At the CHGNet 0.3.0 (machine-learned potential) level, orthorhombic ScPb2TaO6 [Pmm2] (biaxially strained by +2% in the (001) plane, cell otherwise fixed) shows a ΔE vs. the undeformed cell of 9.928 meV/atom and a ⟨σ∥⟩ (tension positive) of 5.354 GPa.

According to PBEsol, baddeleyite-type TiO2 [P21/c] (biaxially strained by +3% in the (100) plane, cell otherwise fixed) has a ΔE vs. the undeformed cell of 19.98 meV/atom and a ⟨σ∥⟩ (tension positive) of 9.068 GPa.

At the LDA level, trigonal ordered SnS0.5Se1.5 [P3m1] (biaxially strained by +2% in the (0001) plane, cell otherwise fixed) shows a ΔE vs. the undeformed cell of 8.659 meV/atom and a ⟨σ∥⟩ (tension positive) of 2.739 GPa.

According to PET-MAD-S 1.6 (machine-learned potential), trigonal SiC [P3m1] (biaxially strained by +2.4% in the (10-10) plane, cell otherwise fixed) has a ΔE vs. the undeformed cell of 18.89 meV/atom and a ⟨σ∥⟩ (tension positive) of 11.73 GPa.

At the SevenNet-0 (machine-learned potential) level, trigonal Pd5Hg [P3m1] (-0.5% isotropic strain within the (11-20) plane) shows a ΔE vs. the undeformed cell of 0.318 meV/atom and a ⟨σ∥⟩ (tension positive) of -0.608 GPa.

According to r²SCAN+D3(BJ)-ATM, rhombohedral YGa3O6 [R3] (-1% isotropic strain within the (0001) plane) has a ΔE vs. the undeformed cell of 2.839 meV/atom and a ⟨σ∥⟩ (tension positive) of -4.381 GPa.

According to r²SCAN+rVV10, monoclinic HfSSe [P21/m] (-0.8% strain applied along the [001] axis) has a ΔE vs. the undeformed cell of 0.655 meV/atom and a tension-positive uniaxial stress of -1.039 GPa.

At the MACE-MPA-0 (machine-learned potential) level, monoclinic B6N5P [Cm] (biaxially strained by +2.4% in the (001) plane, cell otherwise fixed) shows a ΔE vs. the undeformed cell of 17.36 meV/atom and a ⟨σ∥⟩ (tension positive) of 15.96 GPa.

According to PET-OMat-S (machine-learned potential), Hf2ZrC3 [Cmcm] (-2.4% biaxial strain in the (001) plane) has a ΔE vs. the undeformed cell of 26.54 meV/atom and a ⟨σ∥⟩ (tension positive) of -14.79 GPa.

According to GFN1-xTB (tight binding), rhombohedral ordered AlP0.4As0.6 [R3m] (+0.5% isotropic strain within the (0001) plane) has a ΔE vs. the undeformed cell of 0.474 meV/atom and a ⟨σ∥⟩ (tension positive) of 0.696 GPa.

According to r²SCAN, Ruddlesden-Popper Sr2ZrO4 [I4/mmm] (+0.5% strain applied along the [110] axis) has a ΔE vs. the undeformed cell of 0.144 meV/atom and a tension-positive uniaxial stress of 0.798 GPa.

According to PBEsol, LaYAl2O6 [I-42m] (+0.8% biaxial strain in the (001) plane) has a ΔE vs. the undeformed cell of 1.277 meV/atom and a ⟨σ∥⟩ (tension positive) of 2.712 GPa.

According to Tersoff (force field), wurtzite GaAs [P63mc] (+3% isotropic strain within the (0001) plane) has a ΔE vs. the undeformed cell of 16.44 meV/atom and a ⟨σ∥⟩ (tension positive) of 3.753 GPa.

According to PBE, rutile HfO2 [P42/mnm] (+2.4% uniaxial strain along [100]) has a ΔE vs. the undeformed cell of 2.987 meV/atom and a tension-positive uniaxial stress of 3.323 GPa.

At the MACE-MPA-0 (machine-learned potential) level, trigonal Pt3Ni4Ge3Si [P3m1] (-0.8% isotropic strain within the (0001) plane) shows a ΔE vs. the undeformed cell of 0.598 meV/atom and a ⟨σ∥⟩ (tension positive) of -0.837 GPa.

At the MACE-MPA-0+D3(BJ) (machine-learned potential) level, rhombohedral InAlPSb [R3m] (uniaxial ε_[11-20] = +2%, ε⊥ = 0) shows a ΔE vs. the undeformed cell of 3.513 meV/atom and a tension-positive uniaxial stress of 2.043 GPa.

According to PET-OMat-S (machine-learned potential), trigonal Ga2CO [P3m1] (-1.5% strain applied along the [11-20] axis) has a ΔE vs. the undeformed cell of 1.855 meV/atom and a tension-positive uniaxial stress of -3.216 GPa.

At the PET-MAD-S 1.6+D3(BJ) (machine-learned potential) level, tetragonal HfZrGeSiO8 [I-4] (+1.6% isotropic strain within the (001) plane) shows a ΔE vs. the undeformed cell of 7.876 meV/atom and a ⟨σ∥⟩ (tension positive) of 7.689 GPa.

According to PET-MAD-S 1.6 (machine-learned potential), TiTa2Si6 [C222] (+1.6% uniaxial strain along [100], other dimensions held) has a ΔE vs. the undeformed cell of 3.303 meV/atom and a tension-positive uniaxial stress of 4.693 GPa.

At the PBE+D3(BJ) level, trigonal HfZrSnS6 [P3m1] (biaxially strained by +2% in the (0001) plane, cell otherwise fixed) shows a ΔE vs. the undeformed cell of 8.142 meV/atom and a ⟨σ∥⟩ (tension positive) of 3.072 GPa.

According to PET-OMat-S (machine-learned potential), tetragonal Pb3ZrNb2O9 [P4/mmm] (-1% isotropic strain within the (001) plane) has a ΔE vs. the undeformed cell of 3.036 meV/atom and a ⟨σ∥⟩ (tension positive) of -3.482 GPa.

At the PBE level, tetragonal Ba2TiSnO6 [P4/mmm] (-0.8% isotropic strain within the (100) plane) shows a ΔE vs. the undeformed cell of 1.818 meV/atom and a ⟨σ∥⟩ (tension positive) of -2.425 GPa.

At the CHGNet 0.3.0 (machine-learned potential) level, monoclinic AuAg [Pm] (shear strain of +0.75% between the [010] and [001] directions) shows a ΔE vs. the undeformed cell of 0.050 meV/atom and a shear stress component of 0.112 GPa.

At the vdW-DF-cx level, vacancy-ordered double perovskite Cs2SnCl6 (+2.4% isotropic strain within the (001) plane) shows a ΔE vs. the undeformed cell of 2.058 meV/atom and a ⟨σ∥⟩ (tension positive) of 0.408 GPa.

At the PET-OMAD-S (machine-learned potential) level, monoclinic Pt3PdGeSi3 [Pm] (-1.5% isotropic strain within the (010) plane) shows a ΔE vs. the undeformed cell of 3.853 meV/atom and a ⟨σ∥⟩ (tension positive) of -2.715 GPa.

According to PET-OMAD-S (machine-learned potential), rhombohedral In3GaSbP3 [R3m] (-1% isotropic strain within the (0001) plane) has a ΔE vs. the undeformed cell of 1.876 meV/atom and a ⟨σ∥⟩ (tension positive) of -1.155 GPa.

According to PBEsol, cubic ordered Ga0.25Al0.75N [P-43m] (shear strain of +1.8% between the [001] and [110] directions) has a ΔE vs. the undeformed cell of 1.854 meV/atom and a shear stress component of 3.090 GPa.

At the LAK level, matlockite-type LaOCl (+1.5% isotropic strain within the (100) plane) shows a ΔE vs. the undeformed cell of 3.238 meV/atom and a ⟨σ∥⟩ (tension positive) of 1.805 GPa.

At the MACE-MPA-0 (machine-learned potential) level, rhombohedral ScInO3 [R-3] (+0.5% isotropic strain within the (0001) plane) shows a ΔE vs. the undeformed cell of 0.643 meV/atom and a ⟨σ∥⟩ (tension positive) of 1.511 GPa.

At the PBEsol+D3(BJ) level, orthorhombic B3PAs2 [Imm2] (+1.6% isotropic strain within the (100) plane) shows a ΔE vs. the undeformed cell of 7.609 meV/atom and a ⟨σ∥⟩ (tension positive) of 6.014 GPa.

According to SCAN, SnSi2C3 [I-4m2] (-2.4% biaxial strain in the (001) plane) has a ΔE vs. the undeformed cell of 16.90 meV/atom and a ⟨σ∥⟩ (tension positive) of -9.642 GPa.

At the PET-MAD-S 1.6 (machine-learned potential) level, a freestanding sheet of ordered In0.5Ga0.5Se (uniaxial Δa/a0 = +0.8%, with a the shortest lattice vector) shows a ΔE vs. the undeformed cell of 0.389 meV/atom and a σ2D (uniaxial, tensile positive) of 0.471 N/m.